DFT results

W-segregated Ru(0001)/TaN(0001) coincidence interface, with TaN in the WC prototype and Ta-terminated, one solute atom per 1.01 nm², matched at 16:13 surface cells, rotated by 13.9°, TaN strained by 2.2% and 2.2% / DFT (PBEsol) (remark: the same calculation in r2SCAN missed its lab check; an idealized interface, with no sites tried inside the TaN; the conductor would break within itself first) / change in ideal work of separation per segregant atom, Rice-Wang thermodynamic model, segregant on the Ru fracture surface (negative if embrittling) -0.29 eV
interstitial C at the Σ9 (221)[1-10] symmetric tilt grain boundary in CsCl-type RuAl, one solute atom per 0.80 nm² / DFT (PBEsol) (remark: not checked against measurements) / Rice-Wang strengthening energy per solute atom (positive = strengthening, negative = embrittling), solute in its most stable site on either fracture surface -0.86 eV
S substituting for Ti at the coincidence interface of C54 TiSi2(001) with Ti-terminated TiN(111), one solute atom per 1.38 nm², matched at 7:19 surface cells, rotated by 4.2°, TiN strained by -3.1% and -3.6%, with a the shortest axis and c the longest / DFT (PBEsol) (remark: the same calculation in r2SCAN missed its lab check; an idealized interface, with no sites tried inside the TiN; the host has moments that may be an artifact; the interface was relaxed in a higher electronic state; the conductor would break within itself first) / change in ideal work of separation per segregant atom, Rice-Wang thermodynamic model, segregant on the TiSi$_2$ fracture surface (negative if embrittling) -1.33 eV
H at the coincidence interface of Rh(111) with N-terminated TiN(111), one solute atom per 1.00 nm², matched at 16:13 surface cells, rotated by 13.9°, TiN strained by -0.4% and -0.4% / DFT (PBEsol) (remark: the same calculation in r2SCAN missed its lab check; an idealized interface, with no sites tried inside the TiN) / change in ideal work of separation per segregant atom, Rice-Wang thermodynamic model, segregant on the Rh fracture surface (negative if embrittling) -0.79 eV
F at the Cu/TiN coincidence phase boundary with (111) planes facing each other and N-terminated TiN, one solute atom per 0.66 nm², matched at 4:3 surface cells, rotated by 30°, TiN strained by -2.4% and -2.4% / RPBE (remark: the same calculation in r2SCAN missed its lab check; an idealized interface, with no sites tried inside the TiN) / change in ideal work of separation per segregant atom, Rice-Wang thermodynamic model, segregant on the TiN fracture surface (negative if embrittling) -2.53 eV
Pb segregated at the Σ5 (210)[001] symmetric tilt grain boundary in fcc Al, one solute atom per 0.89 nm² / DFT (r2SCAN) (remark: only its sign was checked against measurements) / Rice-Wang strengthening energy per solute atom (positive = strengthening, negative = embrittling), solute in its most stable site on either fracture surface -1.14 eV / change in work of separation per area, solute in the most favourable surface site on either side of the fracture -0.20 J m-2
Ag segregant at the Ti-terminated Mo(110)/TiN(111) coincidence interface, one solute atom per 0.98 nm², matched at 14:13 surface cells, rotated by 0.8°, TiN strained by 0.2% and -2.7% / DFT (r2SCAN) (remark: this method missed its lab check; an idealized interface, with no sites tried inside the TiN) / change in ideal work of separation per segregant atom, Rice-Wang thermodynamic model, segregant on the Mo fracture surface (negative if embrittling) -0.97 eV / Δ(2γ_int), solute on the Mo fracture surface -0.16 J m-2
C at the (20-21)[1-210] symmetric tilt grain boundary in hcp Ru, one solute atom per 0.72 nm² / RPBE (remark: only its sign in r2SCAN was checked against measurements) / Rice-Wang change in cleavage work per impurity atom (negative when embrittling), impurity left in place on cleavage 0.00 eV
Mn at the Mo/β-Si$_3$N$_4$ coincidence phase boundary, (110) plane of Mo against (0001) plane of β-Si$_3$N$_4$, one solute atom per 1.05 nm², matched at 15:2 surface cells, rotated by 19.5°, Si3N4 strained by 3.6% and 1.5% / DFT (r2SCAN) (remark: this method missed its lab check; an idealized interface, with no sites tried inside the Si3N4; the fracture surfaces are metastable) / change in ideal work of separation per segregant atom, Rice-Wang thermodynamic model, segregant on the Mo fracture surface (negative if embrittling) 0.05 eV / Δ(2γ_int), solute on the Mo fracture surface 0.01 J m-2
S substituting for Cu at the coincidence interface of Al-terminated θ-CuAl2(001) with O-terminated α-quartz SiO2(0001), one solute atom per 1.08 nm², matched at 3:5 surface cells, rotated by 15°, SiO2 strained by 3.5% and -0.4% / DFT (r2SCAN) (remark: this method missed its lab check; an idealized interface, with no sites tried inside the SiO2; the partner has distorted; the conductor would break within itself first; the fracture surfaces are metastable; the bare oxygen-rich face may have a lower form) / change in ideal work of separation per segregant atom, Rice-Wang thermodynamic model, segregant on the CuAl$_2$ fracture surface (negative if embrittling) 0.25 eV / W$_{sep}$(segregated) − W$_{sep}$(clean) per unit area, solute on the CuAl$_2$ fracture surface 0.04 J m-2
interstitial B at the coincidence interface of Al3Sc(111) with N-terminated TiN(111), one solute atom per 0.87 nm², matched at 1:4 surface cells, rotated by 0°, TiN strained by -3.4% and -3.4% / DFT (PBEsol) (remark: the same calculation in r2SCAN missed its lab check; an idealized interface, with no sites tried inside the TiN; the conductor would break within itself first) / change in ideal work of separation per segregant atom, Rice-Wang thermodynamic model, segregant on the TiN fracture surface (negative if embrittling) -4.66 eV
interfacial Co at coincident Ru(0001)/3C-SiC(111) (Si-terminated), one solute atom per 0.76 nm², matched at 4:3 surface cells, rotated by 30°, SiC strained by 1.4% and 1.4% / RPBE (remark: the same calculation in r2SCAN missed its lab check; an idealized interface, with no sites tried inside the SiC) / change in ideal work of separation per segregant atom, Rice-Wang thermodynamic model, segregant on the Ru fracture surface (negative if embrittling) 0.00 eV
Ge at the coincidence interface of Cu(111) with Ru(0001), one solute atom per 0.72 nm², matched at 13:12 surface cells, rotated by 16.1°, Ru strained by -2.7% and -2.7% / RPBE (remark: the same calculation in r2SCAN missed its lab check; an idealized interface, with no sites tried inside the Ru; the conductor would break within itself first) / change in ideal work of separation per segregant atom, Rice-Wang thermodynamic model, segregant on the Ru fracture surface (negative if embrittling) -0.55 eV
interstitial F at the (110) twin boundary in MnP-type NiSi, one solute atom per 0.68 nm² / RPBE (remark: not checked against measurements; the fracture surfaces are metastable) / Rice-Wang change in cleavage work per impurity atom (negative when embrittling), impurity left in place on cleavage -3.50 eV
interstitial O at the coincidence interface of B20 CoSi(001) with Ta-terminated WC-type TaN(0001), one solute atom per 1.54 nm², matched at 8:21 surface cells, rotated by 0°, TaN strained by -0.5% and -1.5% / RPBE (remark: the same calculation in r2SCAN missed its lab check; an idealized interface, with no sites tried inside the TaN; the interface was relaxed in a higher electronic state; the host has moments that may be an artifact; the conductor would break within itself first) / change in ideal work of separation per segregant atom, Rice-Wang thermodynamic model, segregant on the CoSi fracture surface (negative if embrittling) -0.43 eV
interstitial F at the coincidence interface of tetragonal WSi2(110) with Ti-terminated TiN(111), one solute atom per 0.71 nm², matched at 4:9 surface cells, rotated by 0.2°, TiN strained by 1.2% and 0.4% / RPBE (remark: the same calculation in r2SCAN missed its lab check; an idealized interface, with no sites tried inside the TiN; the conductor would break within itself first) / change in ideal work of separation per segregant atom, Rice-Wang thermodynamic model, segregant on the WSi$_2$ fracture surface (negative if embrittling) -2.87 eV